Simulation summary

formula, space group, system, theory, remark, result
orthorhombic NiCeSi₂, Cmcm, "biaxial ε_∥ = -3%, (001) plane", MACE-MPA-0 (machine-learned potential), -, strain energy E_s 21.74 meV atom⁻¹; mean in-plane stress σ_∥ (positive = tensile) -7.156 GPa
W3Ge2Si4, C2/m, +3% shear strain between [001] and [010], SevenNet-0 (machine-learned potential), -, strain energy E_s 1.889 meV atom⁻¹; stress in shear 1.433 GPa
Ru4RhCo3, Pmm2, "+2% biaxial strain in the (001) plane, other dimensions held", DFT (PBEsol), doubtful, strain energy E_s 19.55 meV atom⁻¹
Zr₂S₂SeTe, -, "two-dimensional structure, +3% in-plane biaxial strain", DFT (PBE), -, strain energy E_s 15.66 meV atom⁻¹; mean in-plane 2D stress (positive = tensile) 1.994 N/m
trigonal SnSi₃C₄, P3m1, "biaxial ε_∥ = +2.25%, (0001) plane", DFT (PBE), -, strain energy E_s 16.51 meV atom⁻¹; mean in-plane stress σ_∥ (positive = tensile) 9.535 GPa
tetragonal ZnPtCd₂, P4/mmm, "(001)-plane biaxial strain: -3.6%, cell clamped out of plane", DFT (PBEsol), doubtful, strain energy E_s 37.23 meV atom⁻¹
trigonal Ni₃PdCo₂, P3m1, "biaxial ε_∥ = -4.5%, (0001) plane", EAM (force field), -, strain energy E_s 61.21 meV atom⁻¹; mean in-plane stress σ_∥ (positive = tensile) -20.70 GPa
tetragonal TiCa₂SiO₆, P4/mmm, "ε = -2.25% along [001], all other strain components zero", rigid-ion Morse (force field), -, strain energy E_s 5.208 meV atom⁻¹; stress along the uniaxial loading direction (positive for tension) -7.332 GPa